r2SCAN run on Ru at the Σ9 (221)[1-10] symmetric tilt grain boundary in fcc Ir, dopant on Ir site, 4.51 dopant atoms/nm² finished: smallest distance between an ruthenium atom and any iridium atom = 2.66 Å, closest Ru-Ru approach = 2.72 Å, Bader charge of the Ru solute = 0.37 e, dilation normal to the GB plane relative to the clean GB = -0.02 Å